First-principles data

When an N atom (bonded to 1 H at 1.03 Å and 3 Si at 1.79 to 2.00 Å; bonded to the added H; 0.2 Å into the amorphous Si3N4 from the interface) at interstitial H (charge +1; 0.4 Å into the Si from the interface) in a stack of Si3N4 on Si(001) is calculated with r2SCAN ΔSCF on HSE06 geometries (remark: atoms' shifts narrowly missed their lab check; one small model of the interface), the ΔBE (N 1s, same atom, with defect minus without) is 2.27 eV.
When the surface reaction Pt(acac)2(ads) + O(ads) → Pt(CH$_3$C(O)CHC(CH$_2$)O)(acac)(ads) + OH(ads) on Pt(111) (acac: acetylacetonate) is calculated with rev-vdW-DF2 (remark: this method puts whole depositions too far uphill), the energy of reaction with all species adsorbed separately is -0.33 eV.
When an ordered monolayer of the sulfonic acid C18H38O3S (R-SO3H → RSO3* + ½ H2, R = octadecyl) on bare TiN(100) (3.74 molecules per nm², 1 per cell) is calculated with optB88-vdW on rev-vdW-DF2 geometries (remark: not checked against measurements), the reaction energy per molecule relative to the uncoated surface and gas-phase molecules (negative = favorable) is -4.80 eV.
When the reaction 1/2 I2(g) → I(surface) on I adsorbed on clean Rh(111), coverage 1.3 nm⁻² (0.75 nm² cell) is calculated with rev-vdW-DF2//r2SCAN+rVV10 (remark: r2SCAN+rVV10 missed its lab check; its electronic state is in doubt; r2SCAN+rVV10's magnetism here may be an artefact), the mean energy change of the reaction on going from zero to this coverage is -2.26 eV.
When the reaction C=C + HCl → C(Cl)-CH of one molecule with one C=C bond in hydrogenated amorphous carbon (a-C:H) with 36% H (modelled as C96H54) (at one 1.37 Å bond picked for a low product, with the attacked C bonded to 1 H and 2 C, and the double bond's other C to 3 C at angles of 108° and 127° to the bond, in the product) is calculated with r2SCAN+rVV10 (remark: the glass is a bond-switching model), the distance from the attacked C to the double bond's other C is 1.62 Å, the C–Cl_mol distance at the attacked C is 1.82 Å, the distance between the Cl of the molecule and the transferred H is 3.46 Å and the distance from the double bond's other C to the transferred H is 1.06 Å.
When monoclinic ZrO$_2$, space group P21/c, doped with gallium (12.5% of cation sites) and containing 3.12% compensating oxygen vacancies (clamped to the polar phase's (001) plane at -2% biaxial strain, in its own lowest orientation, one quasi-random Zr28Ga4O62 cell) is calculated with r2SCAN+rVV10 (remark: not checked against measurements), the calculated band gap E$_g$ (counting any defect levels) is 4.2 eV.
When Ta at the coincidence interface between Mo(110) and bilayer graphene (most stable site, one solute atom per 1.12 nm², matched at 16:22 surface cells, rotated by 6.2°, graphene strained by -0.1% and -2.6%) is calculated with r2SCAN+rVV10 (remark: an idealized interface, with no sites tried inside the graphene), the d$_{min}$(Ta-C) at the Ta solute is 2.46 Å, the d$_{min}$(Ta-Mo) at the Ta solute is 2.76 Å, the Bader partial charge of the Ta impurity atom is 0.75 e, the Hirshfeld magnetic moment of the tantalum solute is 0.00 Bohr magnetons and the Voronoi volume V$_V$ of solute Ta is 15.8 Å³.
We ran DFT (r2SCAN) on an O atom (bonded to 4 In; 2.89 Å from the defect) at interstitial H (charge -1; as a hydroxyl; nearest metals In at 2.4 Å, Ga at 2.4 Å, In at 2.6 Å, In at 2.6 Å and In at 3.1 Å) in amorphous In-Ga oxide (In:Ga = 2:1) (remark: not checked against measurements; a learned potential made the glass; metals trap two of the electrons, and in HSE06 such forms are almost never as stable as charge +1; includes a lasting rearrangement of the glass; without the cell's charged background, about 0.2 eV higher per unit of positive charge; with the core hole its sign may differ) and found that its initial-state O 1s core-level shift (CLS) from the mean O binding energy in the defect-free film is 0.55 eV and its initial-state contribution to the O 1s binding energy shift, referenced to the same atom with no defect present is 0.14 eV.
We ran rev-vdW-DF2 on interstitial B at the coincidence interface of tetragonal MoSi2(110) with two sheets of graphene (one solute atom per 0.71 nm², matched at 4:13 surface cells, rotated by 13.9°, graphene strained by 2.1% and 1.8%) (remark: not checked against measurements; an idealized interface, with no sites tried inside the graphene) and found that its E$_{seg}$,min (bulk interstitial reference in MoSi$_2$, negative = bound) is -1.48 eV.
We ran hybrid DFT (HSE06) on a Si$_{\mathrm{C}}$-Mg$_{\mathrm{Si}}$ pair in 4H-CSi (4H polytype, charge +1, spin 1/2, on the hexagonal site of Si and the quasi-cubic site of C, about Cs symmetry, nucleus: Mg with 6 C at 1.97 to 2.59 Å and 5 Si at 2.32 to 2.54 Å, part of the defect, 2.46 Å from the atom with the most spin) (remark: this charge is never the stable one; the isotropic part lacks core polarization) and found that its magnesium-25 hyperfine interaction along the principal axis of weakest coupling is 0.46 MHz, its ²⁵Mg HFC principal component A$_{ii}$ (middle in magnitude) is 1.20 MHz and its principal value of A(²⁵Mg) with the greatest magnitude is 1.41 MHz.
When a recoiling Ga atom in As$_2$GaIn (CuAu-ordered zinc blende structure, bonded to 4 As, 144-atom cell at 0 K, kicked about 3° off [-1-1-1], 68° from pointing at a bonded neighbour, on a line that passes 2.2 Å from the In atom 3.5 Å ahead, one trajectory after a recoil of 7.57 eV) is calculated with RPBE on r2SCAN geometries (remark: not checked against measurements), the highest potential energy of any trajectory frame, referenced to the ideal crystal is 5.47 eV.
When the reaction Ru(CH2CHCHCH2)(PhEt)* → Ru(cyclo[C(CHCH3)CHCHCHCHCH])(CH2CHCHCH2)* + H* on Ru(0001) precovered with 7.5 O per nm² (1.59 nm² cell, PhEt: ethylbenzene) is calculated with harmonic transition-state theory on optB88-vdW//rev-vdW-DF2 (remark: the same calculation in rev-vdW-DF2 missed its lab check on clean surfaces' barriers; may be too fast, as any rise to the separated fragments isn't counted), the log10 of the unblocked reaction probability per gas-surface encounter at 300 °C (no blocking by the layer) is 0.0.